Formula  Symmetry  Case  Theory  Theoretical electronic band gap [eV]
Ba₃In₂O₃S₃  #44  -  PBEsol0  2.32
SnGeBiSb₃Te₈  #6  -  HSE06  0.00
Zr₂SnGeO₈  #35  -  TPSS  2.70
HfPtS₄  #10  +2% equibiaxial strain in (100)  HSE06  1.19